## hydroxylated anatase TiO2(001), with 4.7 terminal OH per nm², reaction O-H* + GaMe3 → O-GaMe2* + CH4 (first ligand exchange), 1.28 nm² cell
r2SCAN+rVV10 results
Ga–O distance for the bond formed in the reaction, in the product: 1.87 Å